First-principles data

HfSi3O8 (space group P2/m) by DFT-PBEsol => mean electron effective mass 0.76 m_e
LiRbSO (space group P3m1) by DFT-PBE => mean electron effective mass 0.97 m_e
Li4SrN2 (space group I41/amd) by DFT-PBEsol => mean electron effective mass 0.27 m_e
In₃Se₂S (space group Cm), under biaxial strain of +2% in the (100) plane, other dimensions fixed by DFT (LDA) (remark: doubtful: the gap is so narrow that the bands may be inverted) => mean electron effective mass 0.06 m_e
NbTaScYO₈ (space group P2), ε_[001] = -2.4%, uniaxial by DFT (r2SCAN) => mean electron effective mass 2.22 m_e
Tl3AsS3 (space group R3m), +2.25% shear strain between [0001] and [11-20] by DFT-PBE => mean electron effective mass 0.33 m_e
SnSrPCl (space group R3m) by revTPSS => mean electron effective mass 0.44 m_e
Mo3WSe8 (space group Imm2), +3.6% biaxial strain in the (010) plane, other dimensions held by GFN1-xTB (tight binding) => mean electron effective mass 0.93 m_e
AlB₂N₃ (space group P6₃/mmc), 3 GPa by PBEsol+D3(BJ) => mean electron effective mass 0.52 m_e
SnGe₅N₈ (space group Pm) by LAK => mean electron effective mass 0.24 m_e
Zn₄S₃Se (space group P3m1), ε_[0001] = +1%, uniaxial by DFT-PBE => mean electron effective mass 0.16 m_e
beta-GeBr₄ by rev-vdW-DF2 => mean electron effective mass 0.80 m_e
Mg3ZnS3Se (space group Pmm2), -1% biaxial strain in the (001) plane by WC => mean electron effective mass 0.21 m_e
W4Se7S (space group Cm) by GFN1-xTB (tight binding) (remark: doubtful) => mean electron effective mass 0.58 m_e
monoclinic AgSbS₂ (space group C2/c), ε_[001] = +1.5%, uniaxial by mBJ => mean electron effective mass 0.80 m_e
HfSiO₄ (space group P2) by DFT-PBEsol => mean electron effective mass 0.61 m_e